DFT results

When orthorhombic BaGa2O3S (space group Imm2, no. 44) is calculated with DFT (r2SCAN), the Ba 5p electron count per atom (filled states) is 5.9, the VBM-referenced center of mass of the occupied Ba 5p partial DOS is -10.74 eV, the Ga 4s electron count per atom (filled states) is 0.6, the VBM-referenced center of mass of the occupied Ga 4s partial DOS is -5.64 eV, the Ga 4p electron count per atom (filled states) is 1.0 and the VBM-referenced center of mass of the occupied Ga 4p partial DOS is -3.73 eV.